Computed values

1. Cd4IrSr (Pmma), biaxial ε_∥ = +3%, (001) plane: r2SCAN DOS near E_F (about ±0.4 eV) 0.416 states/eV per atom
2. TaNb (P4/mmm): PW91 DOS near E_F (about ±0.2 eV) 1.230 states/eV per atom
3. Mo2VS3Se3 (P3m1): PBE+D3(BJ) E_form -0.85 eV/atom
4. lead(II) oxide, two-dimensional crystal: PW91 calculated smallest direct gap 2.503 eV
5. VKRb2O8 (I-42m): MACE-MPA-0 (machine-learned potential) lowest Γ-point phonon frequency excluding acoustic modes (imaginary reported as negative) 33.39 cm^-1
6. NiMo3 (Pm-3m): EAM (force field) bulk elastic modulus 106 GPa
7. TaCoNi8Al2 (P4/mmm): PBE E_form -0.41 eV/atom
8. CuGaNi8La2 (P-6m2): r2SCAN (remark: doubtful) DOS near E_F (about ±0.4 eV) 0.776 states/eV per atom